Calculated properties

## Zr2Al3 (space group Cmcm)
DFT (r2SCAN) results
density of states within about 0.2 eV of the Fermi level: 0.348 states/eV per atom
shear modulus (Hill average): 77.49 GPa
Young's modulus (Hill average): 189.2 GPa
Poisson's ratio (Hill average): 0.221
longitudinal speed of sound in a polycrystal: 6.793 km/s
transverse speed of sound in a polycrystal: 4.065 km/s

## TiV2NbO8 (space group P2/m), at 2.5 GPa
hybrid DFT (HSE06) results
magnetic moment: 0.2 μB per atom

## Au1 Fe1 Ni2 (space group #166), ε_biax = +1.5% in the (0001) plane
DFT-PBEsol results
magnetic moment: 1.0 μB per atom

## Cu6 Fe2 Ge1 S8 (space group #115)
PBEsol+DMFT results
remark: not the ground state
largest lasting moment of a d shell in the paramagnet: 2.773 μB
largest instantaneous moment of a d shell: 2.958 μB

## C8 Si6 Ta1 V1 (space group #6), -3% uniaxial strain parallel to [100]
DFT (r2SCAN) results
volume: 11 Å³ per atom

## AsFCl2 (space group Cm)
HSE06+D3(BJ) results
remark: doubtful: it relaxed to a cell whose proportions differ from the given one's by over 8%
formation energy: -1.2 eV per atom

## Ni2 Pt1 Ru6 (space group #164), in the unit cell of Fe6PtNi2
PBEsol+SOC results
density of states within about 0.2 eV of the Fermi level: 1.124 states/eV per atom

## Hf1 Pt1 Se2 Te2 (space group #156), in the unit cell of TiPtSe2Te2
DFT (LDA) results
calculated band gap: 0.0 eV

## CdI2-type ZrTe2, +0.8% uniaxial strain parallel to [1-100]
rev-vdW-DF2 results
density of states within about 0.2 eV of the Fermi level: 0.331 states/eV per atom
mean Fermi velocity: 4.636 10⁵ m/s
energy relative to the unstrained cell: 0.329 meV/atom
uniaxial stress, positive in tension: 0.516 GPa

## Pb3 Se7 Zn4 (space group #8)
PET-OMAD-S (machine-learned potential) results
volume: 28 Å³ per atom

## Cu7 W1 (space group #225), in the unit cell of WCo7
hybrid DFT (HSE06) results
calculated band gap: 0.0 eV

## Fe1 O6 Pb2 Zn1 (space group #146)
PET-OMat-S (machine-learned potential) results
volume: 13 Å³ per atom